First-principles data

formula; space group; system; theory; remark; work function Φ [eV]; lab value
ZrTiSi2; Pmn21; (100) surface, 7.5 Å film; PBE; -; 3.71; -
intermetallic NiAuSn2; P-3m1; (10-10)-oriented surface, 10.8 Å film; RPBE; -; 4.20; -
intermetallic MnFeNi; P3m1; (11-20)-oriented surface, 6.1 Å film; r2SCAN; doubtful: a missing or small moment may come from starting with too little spin, or none; 4.47; -
CoGeNiSi; Pmn21; (010)-oriented surface, 10.5 Å film; PBEsol; -; 4.74; -
FeCo2; I4/mmm; (001) surface, 21.3 Å film; PBEsol; -; 4.71; -
TaP; P-6m2; (11-20) surface, 11.5 Å film; r2SCAN; -; 4.08; -
WMoSi4; C2/m; (100) surface, 7.8 Å film; revPBE; -; 4.33; -
molybdenum niobium arsenide (MoNbAs2); P-3m1; (10-10)-oriented surface, 11.5 Å film; PBE; -; 4.56; -
strontium silver cobalt arsenide (SrAgCoAs2); P4/nmm; (100)-oriented surface, 6.5 Å film; PBE; -; 3.78; -
intermetallic CoCuAl2; -; slab cut parallel to the (110) plane, about 10 Å thick, with In for the outermost Al; PBE; -; 4.27; -
hcp Pd; P63/mmc; (10-10)-oriented surface, 14.1 Å film; PBEsol; -; 5.34; Pd (Fm-3m): work function = 4.99 eV (Richardson value, thermionic emission)
La2SbBi; R-3m; (11-20) surface, 9.2 Å film; PBEsol; -; 3.48; -
zirconium gallium antimonide (Zr2GaSb); Amm2; (010)-oriented surface, 7.7 Å film; PBEsol; -; 3.98; -
nickel silicide (NiSi); -; slab cut parallel to the (100) plane, about 8 Å thick, with Al for the outermost Si; PBE; -; 4.16; -
HfS2Te; -; atomically thin sheet; LDA; -; 4.78; -
rocksalt NZr; -; (110)-oriented surface, 4.8 Å film; LDA; -; 3.44; NZr (Fm-3m): work function = 3.9 eV
α-AgF2; -; atomically thin sheet, 1 layer; LDA; -; 7.43; -
tantalum niobium phosphide (TaNb2P3); P-6m2; (11-20)-oriented surface, 10.0 Å film; r2SCAN; -; 4.04; -
NiP3Si2; -; slab cut parallel to the (010) plane, about 11 Å thick (on the ordered crystal's own axes); LDA; -; 5.69; -
intermetallic CoAuCuIn; F-43m; (110)-oriented surface, 4.3 Å film; AM05; -; 4.29; -
tantalum selenide (TaSe2); -; neutral missing selenium atom (VSe) in a sheet, 36-atom cell; r2SCAN; doubtful; 4.97; -
tungsten molybdenum nitride (WMoN2); P3m1; (11-20)-oriented surface, 8.8 Å film; PBE; -; 4.16; -
hafnium palladium silicide (HfPdSi); Pnma; (010)-oriented surface, 7.7 Å film; AM05; -; 4.07; -
MgAg3; I4/mmm; (100) surface, 10.2 Å film; PBE; -; 3.96; -
ClFeO; Pmmn; atomically thin sheet, 1 layer; LDA; not the ground state; 6.22; -
L12-ordered CoPd3; -; (111)-oriented surface, 4.5 Å film; r2SCAN+rVV10; -; 5.07; -
WC-type CMo; -; (11-20)-oriented surface, 5.8 Å film; PBE; -; 4.25; CMo (phase not stated): work function = 3.8 eV
cobalt nickel silicide (Co2NiSi6); I4/mmm; (100)-oriented surface, 3.8 Å film; r2SCAN; -; 4.80; -
O2V(R); -; (001)-oriented surface, 5.6 Å film; PBEsol; -; 4.81; VO2 (P21/c): work function = 4.81 eV
hafnium niobium nitride (HfNb3N4); Imm2; (100)-oriented surface, 6.0 Å film; r2SCAN; -; 3.89; -
niobium boride (NbB); -; slab cut parallel to the (001) plane, about 8 Å thick, with Ta for the outermost Nb; PBEsol; -; 3.73; -
yttrium aluminum silicide (Y2AlSi2); Immm; (100)-oriented surface, 8.2 Å film; PBE; -; 3.66; -